| compound | system | functional | cation ΔE_relax (neutral geometry → loosely bound fragments) [eV] | anion total energy change from the neutral's equilibrium geometry to its own (a weakly bound complex of fragments) [eV] |
|---|---|---|---|---|
| gaseous SnF4(AsH3) | name: (arsine)tetrafluorotin | ωB97M-V//ωB97X-D3(BJ) | -1.95 | -1.38 |